First-principles data

At the DFT (r2SCAN) level, Ti6GaAl5 (space group C2/m) shows an electronic density of states near the Fermi level (within about 0.4 eV) of 0.761 states/eV per atom. According to DFT-LDA, Y2AsBr3 (space group P4/mmm) has an electronic density of states near the Fermi level (within about 0.4 eV) of 0.261 states/eV per atom.